HSE06 gives magnesium on the gallium site near the interface of Si3N4 on polar-face GaN (5.9 Å into the GaN from interface 1, the Ga face, (0001), of GaN against Si3N4) (remark: one site in one model; shallow levels aren't counted) a lowest-energy charge state over the entire GaN bandgap of -1 e. r2SCAN predicts that a •N≡Ga3 dangling bond with an added H, near the interface of HfO2 on GaN(0001) (1.3 Å into the GaN from interface 2, the N face, (000-1), of GaN against HfO2) (remark: one site in one model; shallow levels aren't counted; a lower structure may be missing) has a lowest-energy charge state over the entire GaN bandgap of 0.00 e.